Calculated properties

Compound; Space group; System; Functional; Remark; Result
5-layer stack of WSe2 in AbA CaC BcB AbA BaB stacking; -; sites labeled bottom to top, uppercase for anions and lowercase for cations; rev-vdW-DF2; not checked against measurements; "atom-averaged electrostatic potential of layer 2 minus that of layer 1 (counting from the bottom) 62.0 mV; atom-averaged electrostatic potential of layer 3 minus that of layer 2 (counting from the bottom) 53.4 mV; atom-averaged electrostatic potential of layer 4 minus that of layer 3 (counting from the bottom) 52.4 mV; atom-averaged electrostatic potential of layer 5 minus that of layer 4 (counting from the bottom) -9.2 mV"
splitting of surface-bound Mo(NH₂)Cl into surface-bound Mo(NH₂) and one chlorine adatom on the (001) face of beta-Mo₂N terminated by molybdenum and nitrogen; -; -; rev-vdW-DF2; -; "dTS(Mo-Cl), breaking bond 3.07 angstrom; imaginary frequency of the transition state (magnitude, rigid slab) 88 cm^-1; transition-state net Bader charge of the adsorbate -0.60 e; ΔZPE‡ (forward) -0.02 eV"
reaction of adsorbed Si₃H₈ with adsorbed Br to form adsorbed SiH₃SiH₂SiH₂ and adsorbed HBr on the Si-terminated (112) surface of WSi₂ in the tetragonal structure; -; -; RPBE//rev-vdW-DF2; not checked against measurements; reaction energy with each species adsorbed separately 0.65 eV
hexagonal GaN; -; point defect Siᵢ; G0W0@r²SCAN + r²SCAN relaxation energies; "a lower state may be missing; an unsure finite-size correction; the host's gap may be too narrow; not converged with the cell's size; not checked against measurements"; ε(4+/2+) − Ev 1.55 eV
breaking of the Si-O bond in a cluster model of SiO₂, Si(OH)₂F-OSiH₃, on reaction with OH⁻ in the aqueous phase; -; 3 additional explicit water molecules, 1 M etchant, associative mechanism; r²SCAN-D4/SMD//B3LYP-D4; this method missed its lab check; "free energy of the pre-reaction complex with respect to the isolated reactants at 25 °C -32.5 kJ mol⁻¹; Gibbs free energy of the first transition state (Si-O bond formation and 2 H transfers) relative to the separated reactants at 25 °C 19.8 kJ mol⁻¹; ΔG(separated reactants → intermediate adduct) at 25 °C -25.4 kJ mol⁻¹; Gibbs free energy of TS2 (Si–O bond cleavage) relative to the separated reactants at 25 °C 0.2 kJ mol⁻¹; ΔG(separated reactants → product complex) at 25 °C -35.0 kJ mol⁻¹"
bare monoclinic HfO2(001); -; "surface Hf atom (bonded to 4 O and 2 H; 0.9 Å below the adsorbate-free surface's top heavy atom) beside reacted SiH4 (split into SiH3 (on Hf and O) and H (on Hf)), coverage 0.95 per nm²"; r²SCAN ΔSCF on r²SCAN+rVV10 geometries; "its lab check passed, but had no case like this; the surface is metastable, as it has a lower form; other products may be lower; less sure for a transition metal in a compound"; "ΔEB(Hf 4f7/2) relative to the substrate line -0.12 eV; initial-state contribution to the substrate-referenced hafnium 4f7/2 binding-energy shift -0.22 eV; Hf 4f7/2 final-state shift vs. the substrate line 0.10 eV"
gas-phase reaction MoOCl4 + SiF(OSiH3)3 → MoOCl3F + SiCl(OSiH3)3; -; "second reactant: a molecular model of a fluoride; surface modeled: silica"; transition-state theory with Eckart tunneling on PW6B95-D3(BJ)//ωB97X-D3(BJ); not checked against measurements; "log10 of the high-pressure-limit rate constant (cm³ molecule⁻¹ s⁻¹) at 100 °C -27.8; log10 of the high-pressure-limit rate constant (cm³ molecule⁻¹ s⁻¹) at 200 °C -25.4; log10 of the high-pressure-limit rate constant (cm³ molecule⁻¹ s⁻¹) at 300 °C -23.7; log10 of the high-pressure-limit rate constant (cm³ molecule⁻¹ s⁻¹) at 400 °C -22.5"
(110) facet of CoAl, Al/Co-terminated, with adsorbed NH; -; supercell area of 0.91 nm²; RPBE//rev-vdW-DF2; "not checked against measurements; the surface itself rearranges"; ΔEf per adsorbate at 13.2 nm^-2 vs. NH₃(g) and H₂(g), mean 0.53 eV
C1 Ta2; P-3m1; Mo dissolved, Δμi ≤ 0 and vacancy E_f ≥ 0 as the only bounds on the rich limits, no limits from other compounds; optB86b-vdW on r²SCAN geometries; not checked against measurements; "equilibrium interstitial diffusion activation energy Q in the Ta-rich limit, measured from its lowest-energy site 9.14 eV; equilibrium interstitial diffusion activation energy Q in the C-rich limit, measured from its lowest-energy site 10.13 eV"
4H-SiC; P6₃mc; point defect Cu_Si, hexagonal Si site, spin moment 2 μB in charge state +1 and 3 μB in charge state 0; HISS; "the spin is unsure; such values missed their lab check"; "Franck–Condon relaxation energy in charge state +1 after a vertical transition from charge state 0 0.23 eV; SHR in charge state +1, from the geometry of charge state 0 3.5; effective phonon frequency ħΩ for charge state +1 in the +1/0 configuration coordinate diagram 50 meV; Franck–Condon relaxation energy in charge state 0 after a vertical transition from charge state +1 0.24 eV; SHR in charge state 0, from the geometry of charge state +1 3.6; effective phonon frequency ħΩ for charge state 0 in the +1/0 configuration coordinate diagram 53 meV"
beta-Si3N4; P63/m; Ti on Si's site, charge -2, spin 1, about Cs symmetry, nucleus: Ti with 5 N at 1.96 to 2.67 Å, part of the defect and with the most spin; r²SCAN on HSE06 geometries; "transition-metal guests' couplings missed their lab check; much of the isotropic part may be the PAW potential's error; the orbital term is left out, and may be large; in a test radical the isotropic part was over 25% off the all-electron value"; ⁴⁷Ti Fermi contact term a_iso 15.2 MHz
a shorted capacitor of tetragonal (P4mm) KNbO3 (001) between Ir(001) electrodes; -; 17 cation planes thick, ending in KO, fcc Ir strained to fit the film, abrupt single-domain model; RPBE on r²SCAN+rVV10 geometries; "the same calculation in HSE06 missed its lab check; carriers spilled into the film in r2SCAN+rVV10, so barriers and fields reflect a pinned band edge, not the interface"; "φBn at the interface where P points from the electrode into the film 0.38 eV; φBn at the interface where P points from the film into the electrode -0.10 eV; hole barrier height for polarization directed away from the interface 1.26 eV; hole barrier height for polarization directed toward the interface 1.74 eV"
a parallel bilayer of WS2 in AbA BcB stacking; -; under a vertical pressure of 1 GPa, sites lettered from the bottom, anions in capitals; optB86b-vdW; "not checked against measurements; sensitive to the choice of valence shells"; interlayer separation measured between the facing planes of atoms 2.953 angstrom
bare W(110); -; "reaction Mo(NtBu)2(NMe2)2 → Mo(NtBu)(NMe2)2* + NtBu* (Mo(NtBu)2(NMe2)2 = bis(tert-butylimido)bis(dimethylamido)molybdenum) at a full inhibitor layer of bis(dimethylamino)dimethylsilane (bound by SiMe2(NMe2)2 → SiC4H12N* + C2H6N*; 1.3 per nm²), 1.48 nm² cell, gas at 10 Pa"; transition-state theory on r²SCAN+rVV10; "not checked against measurements; from a constrained structure, not a true saddle; the inhibitors move aside, over an unknown barrier; with estimated vibrations"; "log₁₀ of the Arrhenius prefactor for the surface reaction starting from the adsorbed state, in s⁻¹, at 250 °C 9.2; log10 of the rate constant from the adsorbed state in s⁻¹ at 250 °C -34.7"
the aqueous cleavage of the Si-N bond of Si(CH3)(NH2)2-NHSiH3 (a cluster model of SiCN) by H3PO4; -; 3 further explicit waters, etchant at 1 mol/L, an alternative to the lowest path found, associative path; r²SCAN-D4/SMD//B3LYP-D4; "this method missed its lab check; ωB97M-V's Si-N barriers are far below those from measured etch rates"; effective activation Gibbs energy at 25 °C (maximum rise above the lowest preceding minimum, reactants included) 58.4 kJ mol⁻¹
α-Al2O3; R-3c; C on Al's site next to interstitial H, charge -1, spin 1/2, about C1 symmetry, nucleus: Al with 6 O at 1.84 to 2.13 Å, 3.08 Å from the atom with the most spin; PBEsol on HSE06 geometries; "this charge is never the stable one; the isotropic part lacks core polarization"; "²⁷Al Fermi contact coupling A_iso 15.5 MHz; ²⁷Al anisotropic hyperfine constant b (A∥ = a + 2b) 1.59 MHz"
the gas-phase ion-pair formation e⁻ + ScCl3(CO) → ScCl3⁻ + CO⁺ + e⁻; -; -; CCSD(T)//ωB97X-D3(BJ); not checked against measurements; thermochemical threshold at 0 K 12.98 eV
H-capped 4H-SiC(000-1); -; neutral As atom on Si's site, cell area 0.98 nm²; HSE06-D3(BJ)//r²SCAN+rVV10; "r2SCAN+rVV10 missed its lab check; a state is metallic, and so sensitive to the k-mesh; its electronic state is in doubt"; segregation energy from the sixth atomic layer to the fourth atomic layer (negative if favourable) 0.05 eV
wurtzite Ga0.75Sc0.25N with Lu on 2.08% of the cation sites; -; stress-free, one quasi-random Ga35Sc12LuN48 cell, single domain; DFT (LDA); the same calculation in r2SCAN+rVV10 missed its lab check; "d33 piezoelectric coefficient 10.4 pm/V; d31 piezoelectric coefficient -4.2 pm/V; d15 piezoelectric coefficient -3.8 pm/V; d33,f of a substrate-clamped film along the c axis 6.32 pm/V"
transition state in the aqueous cleavage of the Nb-N bond of NbO(OH)2-NHNbO(OH)2 (a cluster model of the oxidised surface of a nitride of Nb) by water; -; "3 further explicit waters, in pure water, hydrolysis; at this point: Nb-N breaks"; ωB97M-V/SMD//B3LYP-D4; -; "Wiberg bond order (WBO) of the niobium–nitrogen bond to the leaving group 0.07; IAO charge on the central Nb atom 1.89 e; IAO charge q(N) of the leaving atom -0.91 e"
the gas-phase ion-pair formation e⁻ + Pd(acac)2 → Pd(acac)⁺ + acac⁻ + e⁻; -; acac: acetylacetonato; r²SCAN-D4//ωB97X-D3(BJ); not checked against measurements; thermochemical threshold at 0 K 8.32 eV
hydrogen interstitial close to the amorphous Al₂O₃/amorphous SiO₂ interface; -; 2.5 Å deep in the amorphous Al₂O₃ measured from interface #2, number of bonds: 1 to O for charge +1 e, 2 to Al for charge -1 e; HISS; "one site in one model; a metastable level in HSE06; the same calculation in HSE06 missed its lab check"; Et − Ev (0/-1), a-Al₂O₃ 2.66 eV
amorphous ternary oxide containing gallium and zinc in a mole ratio of 1 to 1; -; O atom (bonded to 2 Ga and 1 Zn at 1.85 to 2.05 Å), non-defective cell, melt-quench realization 2; DFT (r2SCAN); "such values missed their lab check; a learned potential made the glass"; "¹⁷O quadrupolar coupling constant C_Q 5.49 MHz; electric field gradient asymmetry parameter 0.33"
gaseous BCl2(hmds); -; hmds: bis(trimethylsilyl)amido; PBE0-D3(BJ); -; "B-L bond length (L bound through Cl) 1.776 angstrom; B-L bond length (L bound through N) 1.397 angstrom; intrinsic atomic orbital charge on the central B 0.24 e; Bader charge of the central B atom 2.13 e"
gas-phase DEA channel Mo(OH)₃ + e⁻ → Mo(OH)₂ + OH⁻; -; -; B2GP-PLYP-D3(BJ)//ωB97X-D3(BJ); not checked against measurements; thermochemical threshold at 0 K 2.73 eV
amorphous InGaZnO₄ (a-InGaZnO₄); -; "O atom (bonded to 2 Ga and 1 Zn; 3.16 Å from the defect) at interstitial H (charge -1; as a hydroxyl; nearest metals Zn at 2.4 Å, Zn at 2.6 Å, In at 2.8 Å, In at 2.8 Å and In at 2.9 Å)"; DFT (r2SCAN); "such values missed their lab check; a learned potential made the glass; it may ionize in a larger cell; metals trap two of the electrons, and in HSE06 such forms are almost never as stable as charge +1; the sign means little, as η is near 1"; "¹⁷O quadrupolar coupling constant C_Q 5.32 MHz; electric field gradient asymmetry parameter 0.94"
H/Si(110) (H-capped everywhere but the reacting site); -; "band of the bend of H bonded to Ge and Si (mixed with the bend of SiH bonded to three Si; the lower in wavenumber of 2 such; one mode per cell) at the reacting site after the step GeH3* → GeH* + H2(g) (at two bonded surface atoms (Si-GeH3 and Si-H)), 1.3 nm² surface cell"; DFT (PBEsol); the product may have lower forms; ω_harm 606 cm^-1
missing O atom with N added, near the boundary of amorphous SiO₂ on amorphous InGaZnO₄; -; in the amorphous InGaZnO₄, 0.8 Å away from interface 1; HISS; "one site in one model; includes a wider rearrangement of the stack; the same calculation in HSE06 missed its lab check"; Et − Ev (+3/0), a-InGaZnO₄ 2.54 eV
stack of MoSe2, MoSe2 and WSe2 (bottom to top) in AbA CaC BcB stacking; -; site order bottom to top, uppercase = anion, coherently strained layers; optB86b-vdW; not checked against measurements; "in-plane lattice constant 3.293 angstrom; areal binding energy per interlayer interface 24.95 meV Å⁻²; Δφ (electrostatic potential in vacuum, above minus below) 144.2 mV; out-of-plane dipole moment per unit area P_2D (positive upward) 1.277 pC/m"
clean ruthenium (0001) surface; -; "reaction [C2H5S]* + HfCl4 → Cl* + [C2H5S]HfCl3 at a full inhibitor layer of diethyl disulfide (bound by Et2S2 → 2 C2H5S*; 2.5 per nm²), surface cell area 1.57 nm²"; r²SCAN+rVV10; not checked against measurements; net reaction energy with reactants and products at infinite separation 1.26 eV
decomposition of adsorbed Ti(NH₃)Br₃ to adsorbed TiBr₃ and adsorbed NH₃ on N/Ti-terminated TiN(100); -; -; harmonic transition-state theory on optB88-vdW//rev-vdW-DF2; the same calculation in rev-vdW-DF2 missed its lab check on barriers; "200 °C forward rate constant, log10(k/s⁻¹) 5.7; 300 °C forward rate constant, log10(k/s⁻¹) 7.0; 400 °C forward rate constant, log10(k/s⁻¹) 7.8"
a-InGaZnO (In:Ga:Zn = 3:1:2); -; "In atom (neighbours O at 2.13, 2.16, 2.22, 2.26 and 2.36 Å; nearest metal Zn at 3.09 Å; 2.0 Å from the defect) with the most spin in its sphere at an O vacancy (charge +1; the missing O was bonded to 1 In and 2 Zn; nearest metals In at 2.0 Å, Zn at 2.1 Å, Zn at 2.2 Å, In at 3.3 Å and Ga at 3.5 Å)"; HSE06 on r²SCAN geometries; "a learned potential made the glass; this form is never the stable one in HSE06"; "s-projected atomic spin population (PAW sphere) 0.104 electrons; np↑ − np↓ within the atomic PAW sphere 0.063 electrons; local d spin magnetization in the PAW sphere 0.008 electrons"